Simulation summary

Within DFT (r2SCAN), interstitial O at the core of the basal 30° Shockley partial dislocation with Si core atoms in SiC in P6$_3$mc (4H polytype, Burgers vector 1/3⟨1-100⟩, line along ⟨11-20⟩, glide plane (0001), core structure: glide set, with its core atoms paired along the line, one defect per 12.3 Å of line) (remark: this method missed its lab check in Si) is found to have a binding energy to the dislocation (positive if they attract, charge 0) of 2.71 eV. The Ga vacancy at the As core of the perfect 60° dislocation in GaAs in F-43m (Burgers vector 1/2⟨110⟩, line along ⟨110⟩, glide plane (111), core structure: glide set, with a 5/7 ring and a single period, one defect per 16.0 Å of line) was studied in HSE06 on r2SCAN geometries (remark: the same calculation in r2SCAN missed its lab check in Si; includes the potential of a charged line, which depends on the cell), where its binding energy to the dislocation (positive if they attract, Fermi level 0.17 eV above the valence band) equals 2.60 eV and its binding energy to the dislocation (positive if they attract, Fermi level 1.08 eV above the valence band) equals 1.26 eV. Within DFT-PBEsol, Ga on Nb's site at the 1/2⟨111⟩ edge dislocation in Nb in Im-3m (Burgers vector 1/2⟨111⟩, line along ⟨112⟩, glide plane (110), one defect per 8.0 Å of line) (remark: the same calculation in r2SCAN missed its lab check in other metals) is found to have a binding energy to the dislocation (positive if they attract) of 0.42 eV. Within DFT (r2SCAN), substitutional C on the In site at the In-core 90° Shockley partial in InP in F-43m (Burgers vector 1/6⟨112⟩, line along ⟨110⟩, glide plane (111), core structure: glide set, with the double-period reconstruction, one defect per 16.7 Å of line) (remark: this method missed its lab check in Si; the core shifts or is rebuilt, so it depends on the defects' spacing; includes the potential of a charged line, which depends on the cell) is found to have a binding energy to the dislocation (positive if they attract, Fermi level 0.54 eV above the valence band) of 1.60 eV and a binding energy to the dislocation (positive if they attract, Fermi level 1.03 eV above the valence band) of 1.51 eV. Within HSE06 on r2SCAN geometries, Y on Ga's site at the threading mixed (a+c) dislocation in GaN in P63mc (Burgers vector 1/3⟨11-23⟩, line along [0001], glide plane (1-100), lowest core structure found, one defect per 10.4 Å of line) (remark: the same calculation in r2SCAN missed its lab check in Si; may not be converged with the cell's size; the clean core glided as it trapped holes) is found to have a binding energy to the dislocation (positive if they attract, Fermi level 1 eV above the valence band) of 2.27 eV and a binding energy to the dislocation (positive if they attract, Fermi level 2.79 eV above the valence band) of 2.27 eV. Within RPBE on PBEsol geometries, substitutional Re on the Rh site at the 1/2⟨110⟩ edge dislocation in Rh in Fm-3m (b = 1/2⟨110⟩, line direction ⟨112⟩, slip plane (111), defect spacing of 9.3 Å along the line) (remark: the same calculation in r2SCAN missed its lab check in other metals) is found to have a binding energy to the dislocation (positive if they attract) of 0.11 eV. Within dielectric-dependent r2SCAN hybrid on r2SCAN geometries, substitutional In on the B site at the B-core 30° Shockley partial in BAs in F-43m (Burgers vector 1/6⟨112⟩, line along ⟨110⟩, glide plane (111), core structure: glide set, with its core atoms paired along the line, one defect per 13.5 Å of line) (remark: the same calculation in r2SCAN missed its lab check in Si) is found to have a binding energy to the dislocation (positive if they attract, charge 0) of 1.15 eV. Ta occupying an interstitial site at a ⟨100⟩ dislocation of edge character in Ta in Im-3m (b = ⟨100⟩, ξ ∥ ⟨011⟩, (011) glide plane, defect repeated periodically every 9.3 Å along the line) was studied in DFT-PBEsol (remark: the same calculation in r2SCAN missed its lab check; may not be converged with the cell's size), where its binding energy to the dislocation (positive if they attract) equals 5.30 eV.